CuIn5S8 [F-43m, cubic] by r²SCAN -> Cu-site Vzz 0.00 ×10²¹ V/m²
Tl2PbThSe4 [P2/m] by r2SCAN+rVV10 -> Pb-site Vzz 7.06 ×10²¹ V/m², electric field gradient asymmetry η at the lead nucleus 0.13, Th-site Vzz 13.6 ×10²¹ V/m², electric field gradient asymmetry η at the thorium nucleus 0.84, Th quadrupolar coupling magnitude 1019 MHz, position of the highest-frequency peak in the thorium NQR spectrum 277 MHz
SrCo4As12 [Im-3, cubic] by r²SCAN -> Sr-site Vzz 0.00 ×10²¹ V/m², Co-site Vzz -1.27 ×10²¹ V/m², electric field gradient asymmetry η at the cobalt nucleus 0.00, Co quadrupolar coupling magnitude 12.9 MHz, position of the highest-frequency peak in the cobalt NQR spectrum 2.76 MHz, As-site Vzz -12.3 ×10²¹ V/m²
La4SiBiTe2 [P2/m, monoclinic] by r2SCAN+rVV10 -> Si-site Vzz 0.39 ×10²¹ V/m², electric field gradient asymmetry η at the silicon nucleus 0.11, Bi-site Vzz 4.87 ×10²¹ V/m², electric field gradient asymmetry η at the bismuth nucleus 0.63, Bi quadrupolar coupling magnitude 49.6 MHz, position of the highest-frequency peak in the bismuth NQR spectrum 8.01 MHz
RaSr4Se5 [C2/m, monoclinic] by r2SCAN+rVV10 -> Ra-site Vzz 7.82 ×10²¹ V/m², electric field gradient asymmetry η at the radium nucleus 0.44
1T-hafnium disulfide by r2SCAN+rVV10 -> Hf-site Vzz -1.49 ×10²¹ V/m², electric field gradient asymmetry η at the hafnium nucleus 0.00, Hf quadrupolar coupling magnitude 121 MHz, position of the highest-frequency peak in the hafnium NQR spectrum 26.0 MHz, S-site Vzz -0.42 ×10²¹ V/m², electric field gradient asymmetry η at the sulfur nucleus 0.00
Sr2MgPd4In3 [P-4m2, tetragonal] by r²SCAN -> Sr-site Vzz -0.44 ×10²¹ V/m², electric field gradient asymmetry η at the strontium nucleus 0.32, Sr quadrupolar coupling magnitude 3.27 MHz, position of the highest-frequency peak in the strontium NQR spectrum 0.540 MHz, Mg-site Vzz 1.15 ×10²¹ V/m², electric field gradient asymmetry η at the magnesium nucleus 0.00
indium monosulfide [I4/mmm, tetragonal] by r²SCAN -> In-site Vzz -22.5 ×10²¹ V/m², electric field gradient asymmetry η at the indium nucleus 0.00, In quadrupolar coupling magnitude 419 MHz, position of the highest-frequency peak in the indium NQR spectrum 69.9 MHz, S-site Vzz 2.59 ×10²¹ V/m², electric field gradient asymmetry η at the sulfur nucleus 0.00
Ni15ZnSn4 [P4/mmm] by r²SCAN -> Zn-site Vzz 0.99 ×10²¹ V/m², electric field gradient asymmetry η at the zinc nucleus 0.00, Zn quadrupolar coupling magnitude 2.92 MHz, position of the highest-frequency peak in the zinc NQR spectrum 0.875 MHz
La3CoGa3Ge2 [P-62m] by r²SCAN -> La-site Vzz 5.67 ×10²¹ V/m², electric field gradient asymmetry η at the lanthanum nucleus 0.79, La quadrupolar coupling magnitude 28.2 MHz, position of the highest-frequency peak in the lanthanum NQR spectrum 5.64 MHz, Co-site Vzz 4.83 ×10²¹ V/m², electric field gradient asymmetry η at the cobalt nucleus 0.00
Sc4SnO [C2/c, monoclinic] by r²SCAN -> Sn-site Vzz 24.0 ×10²¹ V/m², electric field gradient asymmetry η at the tin nucleus 0.22, O-site Vzz -0.65 ×10²¹ V/m², electric field gradient asymmetry η at the oxygen nucleus 0.79, O quadrupolar coupling magnitude 0.401 MHz, position of the highest-frequency peak in the oxygen NQR spectrum 0.110 MHz
iron orthosilicate [R-3, rhombohedral] by r2SCAN+U -> Si-site Vzz -0.30 ×10²¹ V/m², electric field gradient asymmetry η at the silicon nucleus 0.00